Simulation summary

SevenNet-0 (machine-learned potential) gives cubic CaMg (Pm-3m, cubic) a compression modulus of 23 GPa.
GGA-PBEsol gives hexagonal Mg$_{3}$La$_{3}$NiPd$_{2}$ (P-62m, hexagonal) (+2% biaxial strain parallel to (10-10)) a near-Fermi-level density of states (DOS, window half-width ≈ 0.2 eV) of 0.767 states/eV per atom, an elastic strain energy of 4.305 meV/atom and a mean in-plane stress (negative in compression) of 1.521 GPa.
mBEEF gives P2-NaCoO$_{2}$ a calculated VBM–CBM gap of 2.09 eV.
rSCAN predicts that trigonal Sr$_{2}$CN$_{2}$Cl$_{2}$ (P-3m1, trigonal) has a calculated E$_{g}$ (direct) of 3.913 eV.
GFN1-xTB (tight binding) gives trigonal NbW$_{3}$Se$_{7}$Te (P3m1, trigonal) a cell volume per atom of 18.6 A^3/atom.
SevenNet-0 (machine-learned potential) gives cubic HfNiAgAl (F-43m, cubic) a compression modulus of 130 GPa.
HSE06 gives hexagonal Ca$_{2}$AgAuAs$_{2}$ (P-6m2, hexagonal) a near-Fermi-level density of states (DOS, window half-width ≈ 0.2 eV) of 0.014 states/eV per atom.
GGA-PBEsol predicts that rhombohedral SrHfF$_{6}$ (R-3, rhombohedral) has an average electron effective mass of 0.65 m_e.
r²SCAN+rVV10 predicts that cubic LaAgO$_{3}$ (Pm-3m, cubic) has a formation enthalpy of -1.83 eV atom⁻¹.
MACE-MPA-0 (machine-learned potential) predicts that monoclinic HfTi$_{2}$NiSi$_{4}$ (Pm, monoclinic) has a compression modulus of 153 GPa.
r²SCAN predicts that BaRhCoSn2 (P4/nmm) has a cell volume per atom of 22.4 A^3/atom.
r²SCAN gives rhombohedral SnGe$_{3}$C$_{10}$ (R3m, rhombohedral) a formation enthalpy of 0.81 eV atom⁻¹.
LDA predicts that Au5PbGe (P4/mmm) has an elastic stiffness constant C$_{33}$ of 165.6 GPa, an elastic stiffness constant C$_{44}$ of 14.63 GPa, a ν$_{H}$ of 0.446, a longitudinal sound speed in the polycrystalline material of 3.079 km s⁻¹, an aggregate shear-wave velocity V$_{S}$ of 0.959 km s⁻¹ and a Θ$_{D}$ (elastic) of 121.7 K.
r²SCAN gives Cs3TaSeTe3 (R3m) a cell volume per atom of 47.7 A^3/atom.
r²SCAN predicts that TiMoPt4Ag2 (P-4m2) (on the lattice of TiMoCo4Ag2) has a calculated VBM–CBM gap of 0.00 eV.
HSE06 predicts that Pb4SSeTe2 (C2) has a formation enthalpy of -0.49 eV atom⁻¹.